Calculated properties

Task: estimate the DD-PBE0 on HSE06 geometries result for Hf-site Zr in monoclinic hafnium oxide (charge state -1, total spin 1/2, approximate point group C1).
Answer: net spin on all the Hf atoms 0.25 electrons, net spin on all the O atoms 0.32 electrons and net spin on all the Zr atoms 0.43 electrons

Task: estimate the HSE result for an N vacancy close to the interface between SiO2 and the underlying Si3N4 (distance to interface 2 = 3.6 Å, in a-Si3N4, Si coordination number 3) (remark: one site in one model; this method missed its lab check).
Answer: effective correlation energy U (charge -1) 0.87 eV

Q: What does transition-state theory on HSE06-D3(BJ)//r2SCAN+rVV10 give for bis(ethylcyclopentadienyl)ruthenium adsorbed on a full inhibitor layer of acetic acid (bound by AcOH + OH* → C2H3O2* + H2O; 3.4 per nm²) on a-SiO2 with a surface OH coverage of 4.1 per nm² (simulation cell cross-section 1.45 nm²) (remark: not checked against measurements; one patch of a glass that a learned potential made; the slab has a lower form; with estimated vibrations)?
A: The Arrhenius activation energy of molecular desorption (250 °C) is 0.74 eV, the log10 of the rate constant of molecular desorption in s⁻¹ (150 °C) is 9.4, the log10 of the rate constant of molecular desorption in s⁻¹ (250 °C) is 11.1 and the log10 of the rate constant of molecular desorption in s⁻¹ (350 °C) is 12.2.

Q: What does HSE give for interstitial C in β-Si3N4 in P63/m (in its lowest form at each charge) (remark: not checked against measurements)?
A: The relaxation volume (charge 0) is 5.1 Å³.

Q: What does r2SCAN+rVV10 give for one Ar atom in TiO2 in the amorphous state (remark: not checked against measurements; a learned potential made the glass)?
A: The solution energy at the lowest site (from the free gas, negative if bound, median over 5 cells) is 1.04 eV and the solution energy at the lowest site with zero-point energy (from the free gas, negative if bound, median over 5 cells) is 1.07 eV.

Task: estimate the HSE result for interstitial Ni in In3AlAs4 in P-43m (an ordered alloy, with the pure elements as reservoirs) (remark: a lower state may be missing; a hybrid suits this metal reservoir poorly; not checked against measurements).
Answer: formation energy with Fermi level in mid gap 0.74 eV, most stable charge with Fermi level in mid gap 1 e, formation energy with Fermi level at valence band top (charge +1) 0.22 eV and formation energy with Fermi level at valence band top (charge 0) 1.19 eV

Task: estimate the ωB97M-V/SMD//B3LYP-D4 with no outer waters result for [TiF(OH)(H2O)4]²⁺ dissolved in water (six-coordinate octahedral, total spin 0).
Answer: Wiberg bond order from Ti to F 0.89, Wiberg bond order from Ti to hydroxide 1.31, lowest Wiberg bond order from Ti to water 0.34 and highest Wiberg bond order from Ti to water 0.45

Q: What does r²SCAN give for Gd-doped wurtzite GaN with Gd on 33.3% of cation sites ((0001) film, in-plane biaxial strain -2%, a single quasi-random Ga32Gd16N48 configuration) (remark: not checked against measurements)?
A: The longitudinal sound speed along c at open circuit is 6.03 km/s.

Q: What does rev-vdW-DF2//r2SCAN+rVV10 give for the reaction SiCl2(g) → SiCl2* (addition to dangling bonds; the Si atom bridges the two sites) at two neighbouring atoms of a step's edge (bare C and bare C) on otherwise H-terminated 4H-SiC(0001) with bilayer steps (periodic surface cell, 2.62 nm²) (remark: r2SCAN+rVV10 missed its lab check on barriers; a lower path may exist; a spin crossing wasn't calculated; other bonds change too)?
A: The activation barrier (from the adsorbed state) is 0.02 eV, the transition-state energy (relative to the separated reactants) is -2.30 eV and the reverse barrier is 0.29 eV.

Q: What does ωB97M-V//ωB97X-D3(BJ) give for SiHBr3⁻(g) → SiBr3⁻(g) + H(g) (remark: not checked against measurements)?
A: The dissociation energy at 0 K is 1.46 eV.

Task: estimate the rev-vdW-DF2 result for the band of the antisymmetric Si-Cl stretch of Cl bonded to Si (one mode per cell) at the reacting site after the step SiH2Cl2(g) → SiHCl2* + H* (at two bonded surface atoms (bare Ge and bare Ge)) on otherwise H-covered Ge(110) (1.4 nm² cell) (remark: the product may have lower forms).
Answer: mean length of the stretching bonds 2.074 Å

Q: What does LAK on r2SCAN geometries give for a Ga atom (bonded to 4 O; to 5 O without the defect; 3.52 Å from the defect) at an O vacancy (charge 0; the missing O was bonded to 2 Ga; nearest metals Ga at 1.3 Å, Ga at 1.6 Å, Ga at 3.0 Å, Ga at 3.5 Å and Ga at 3.7 Å) in amorphous Ga2O3 (remark: such values missed their lab check; a learned potential made the glass; includes a lasting rearrangement of the glass)?
A: The quadrupole coupling C_Q of ⁷¹Ga is 16.4 MHz.

Q: What does harmonic transition-state theory on r2SCAN+rVV10//rev-vdW-DF2 give for *MoO2I2 + *Zn → *MoO2I + *ZnI on Mo(110) (remark: the same calculation in rev-vdW-DF2 missed its lab check on barriers; the barrier may be too low, as DFT didn't follow the whole path)?
A: The log10 of the forward rate constant in s⁻¹ (200 °C, per site at unit coverages) is 1.3, the log10 of the forward rate constant in s⁻¹ (300 °C, per site at unit coverages) is 3.3 and the log10 of the forward rate constant in s⁻¹ (400 °C, per site at unit coverages) is 4.7.

Task: estimate the r²SCAN result for an In atom (with a share of the trapped electrons; neighbours O at 2.16, 2.16, 2.32 and 2.52 Å; nearest metal Ga at 2.70 Å; 1.8 Å from the defect) at an O vacancy (charge 0; the missing O was bonded to 2 In and 1 Ga; nearest metals Ga at 1.6 Å, In at 1.8 Å, In at 2.4 Å, Ga at 3.4 Å and In at 3.6 Å) in amorphous InGaZnO4 of low density (4.75 g/cm³) (remark: not checked against measurements; a learned potential made the glass; with the core hole its sign may differ).
Answer: initial-state In 1s binding-energy shift (relative to its element's mean in the defect-free film) 0.64 eV and initial-state In 1s binding-energy shift (relative to the same atom without the defect) 0.14 eV

Task: estimate the transition-state theory on ωB97M(2)//ωB97M-V result for the gas-phase reaction Zr(NHMe)4 → ZrH(NHMe)3 + HN=CH2 (remark: not checked against measurements; the saddle lies below the separated products).
Answer: log10 of the high-pressure rate constant in s⁻¹ (200 °C) -6.7, log10 of the high-pressure rate constant in s⁻¹ (300 °C) -3.3 and log10 of the high-pressure rate constant in s⁻¹ (400 °C) -0.9

Q: What does RPBE//rev-vdW-DF2 give for the reaction Ir(EtCp)(cod)* → Ir(cyclo[C(CHCH3)CHCHCHCH])(cod)* + H* on Ir(111) precovered with 7.4 O per nm² (1.61 nm² cell, cod: 1,5-cyclooctadiene) (remark: includes a transfer of charge that depends on the cell, and is probably overstated; the reactant is unbound in this method, so this means little)?
A: The activation barrier from the adsorbed reactant is 1.38 eV.

Q: What does ωB97X-D3(BJ) give for gaseous Mo(NCMe)2 (name: bis(acetonitrile)molybdenum)?
A: The Mo-N distance (center to ligand) is 2.104 Å and the N-Mo-N angle is 180 degrees.

Task: estimate the DD-PBE0 result for the O-site N dopant in amorphous InGaZnO (In/Ga/Zn = 1/3/2) (fourfold oxygen site, bonds before substitution 1.86, 1.87 and 2.19 Å to Ga and 2.30 Å to In, ε_F at the CBM, ½N2 and ½O2 as references) (remark: a learned potential made the glass; not checked against measurements, and a related check on crystals missed; a single hole may be bound too weakly; one site in one model).
Answer: formation energy (charge 0) 4.97 eV

Task: estimate the transition-state theory on ωB97M-V//r2SCAN+rVV10 result for MoO2Cl2 adsorbed on a full inhibitor layer of trimethoxy(propyl)silane (bound by Si(nPr)(OMe)3 + H* → SiC5H13O2* + CH4O; 1.6 per nm²) on amorphous Ta2O5 with 4.7 OH per nm² (1.27 nm² cell, gas at 10 Pa) (remark: not checked against measurements; one patch of a glass that a learned potential made; the slab has a lower form; with estimated vibrations).
Answer: log10 of the equilibrium fractional coverage by the intact molecule, ignoring reactions (400 °C) -7.0

Task: estimate the HSE result for an O vacancy near the interface of amorphous ZrO2 on amorphous Al2O3 (4.2 Å into the amorphous ZrO2 from interface 1, at a site bonded to 3 Zr) (remark: one site in one model; shallow levels aren't counted; a nearby site is lower; a lower state of another sort isn't counted; a lower structure may be missing).
Answer: stable charge with the Fermi level at the VBM of amorphous ZrO2 2 e and stable charge with the Fermi level at the CBM of amorphous ZrO2 -2 e

Q: What does r2SCAN+rVV10 give for the reaction Al-O + HF → Al-F + H-O of one molecule with one Al-O bond in Al2SiO5 in the amorphous state (2-bond average, typical sites) (remark: barely checked against measurements; a learned potential made the glass; probably about 0.2 eV too low, to judge by coupled cluster on molecules; the search is unsure in glasses with a metal; many such bonds gave no path; the molecule may have easier ways to react; a higher saddle may lie on the way; at some sites a higher saddle may lie on the way)?
A: The transition-state energy (relative to the free gas and the empty glass) is 0.90 eV.

Task: estimate the r²SCAN result for an O atom (bonded to 3 In and 1 Zn; 2.94 Å from the defect) at interstitial H (charge -1; as a hydroxyl; nearest metals Zn at 2.4 Å, Zn at 2.5 Å, In at 2.7 Å, Zn at 2.9 Å and Zn at 3.3 Å) in amorphous mixed oxide of indium, gallium and zinc in the atomic proportions 5:1:6 (remark: such values missed their lab check; a learned potential made the glass; it may ionize in a larger cell; metals trap two of the electrons, and in HSE06 such forms are almost never as stable as charge +1).
Answer: quadrupole coupling C_Q of ¹⁷O -2.39 MHz and field-gradient asymmetry η 0.77

Q: What does PBEsol on rescaled r2SCAN geometries give for a free-standing 1.17 nm thick (010) film of NiSi in Pnma (7 atomic layers, with 3.5 N atoms/nm² adsorbed in an ordered layer on the top face) (remark: this method missed its lab check on elements' work functions)?
A: The work function (mean of the top and bottom faces) is 4.76 eV.

Q: What does PBEsol on HSE06 geometries give for an oxygen–magnesium divacancy in magnesium oxide (charge -1, spin 1/2, about C4v symmetry, nucleus: Mg with 5 O at 2.02 to 2.14 Å, 3.12 Å from the atom with the most spin, mean of 4 alike) (remark: the isotropic part lacks core polarization)?
A: The isotropic ²⁵Mg hyperfine coupling a is -16.6 MHz and the axial ²⁵Mg hyperfine coupling b (A∥ = a + 2b) is -1.42 MHz.

Task: estimate the harmonic transition-state theory on rev-vdW-DF2 result for scission of chemisorbed SiHOH into adsorbed SiOH and adsorbed H on CsCl-type RuSi(110) with Ru/Si termination (remark: this method missed its lab check on barriers).
Answer: log10 of the forward rate constant in s⁻¹ (200 °C) 6.8, log10 of the forward rate constant in s⁻¹ (300 °C) 7.9, log10 of the forward rate constant in s⁻¹ (400 °C) 8.7 and log10 of the backward rate constant in s⁻¹ (300 °C, per site at unit coverages) 6.8

Q: What does r2SCAN+rVV10 with PBEsol's Born charges and ε∞ give for rutile TiO2 with 2 Al for Ti and 1 O vacancy in 8 formula units (lowest arrangement found, (101) film at -1% biaxial strain, space group P1, the ideal rutile cell's axes, single domain at 0 K and fixed strain) (remark: this method missed its lab check; undoped rutile TiO2 comes out much too soft)?
A: The permittivity between fields of ±1 MV/cm (normal to the film) is 57.3, the polarization induced by 1 MV/cm (normal to the film, in the stiffer sense) is 4.88 μC/cm² and the energy density stored at 1 MV/cm (normal to the film, in the stiffer sense) is 2.40 J/cm³.

Task: estimate the HSE06 + transition-state theory with a kT/h prefactor result for a C dangling bond (backed by three Si, a C adatom over a second-layer C) near the interface of SiO2 on the polar faces of 4H-SiC (0.5 Å into the amorphous SiO2 from interface 1, the Si face, (0001), of 4H-SiC against SiO2, total charge 0, reaction: C• + H2 → C-H + H) (remark: one path at one site in one model; the released atom ends up bonded, not free; this method missed its lab check).
Answer: log10 of the zero-point-corrected forward rate per second (at 125 °C) 7.2, log10 of the zero-point-corrected forward rate per second (at 400 °C) 9.8, log10 of the zero-point-corrected reverse rate per second (at 125 °C) -18.5 and log10 of the zero-point-corrected reverse rate per second (at 400 °C) -5.4

Q: What does HSE06 (partly with r2SCAN force constants) + T-matrix and Boltzmann transport give for Ar in an interstitial position in silicon (neutral, defect concentration 1 × 10²⁰ cm⁻³) (remark: the same calculation in r2SCAN missed its lab check)?
A: The lattice thermal conductivity at 200 K is 143 W/(m K), the lattice thermal conductivity at 400 K is 71.6 W/(m K) and the lattice thermal conductivity at 600 K is 49.5 W/(m K).

Q: What does LAK give for K3Au5Pb in Imma (DFT-r2SCAN optimised structure, a_0 < c_0 < b_0)?
A: The product ρλ of resistivity and mean free path (constant mean free path, along a) is 24.5 ×10⁻¹⁶ Ω m², the product ρλ of resistivity and mean free path (constant mean free path, along b) is 84.3 ×10⁻¹⁶ Ω m², the product ρλ of resistivity and mean free path (constant mean free path, along c) is 58.2 ×10⁻¹⁶ Ω m² and the product ρλ of resistivity and mean free path (constant mean free path, from the conductivity's mean over directions) is 42.9 ×10⁻¹⁶ Ω m².

Task: estimate the HISS result for interstitial H in amorphous Ga-Zn oxide (Ga:Zn = 1:1) (mean over sites) (remark: a learned potential made the glass; not checked against measurements).
Answer: lowest single-hop barrier (charge +1, the proton moves to another O) 0.83 eV

Q: What does r²SCAN give for monoclinic (P21/c) ZrO2 with La on 12.5% of the cation sites, Si on 6.25% of the cation sites and compensating vacancies on 3.12% of the O sites (stress-free, one quasi-random Zr26La4Si2O62 cell)?
A: The mean static permittivity (at fixed strain) is 21.3, the lowest principal static permittivity (at fixed strain) is 18.9, the middle principal static permittivity (at fixed strain) is 21.2 and the highest principal static permittivity (at fixed strain) is 23.8.

Task: estimate the optB88-vdW//rev-vdW-DF2 result for scission of surface-bound W(CO)2 into surface-bound W(CO) and CO on W(110) (remark: this method puts whole depositions too far uphill).
Answer: reaction energy (each species adsorbed separately) 0.79 eV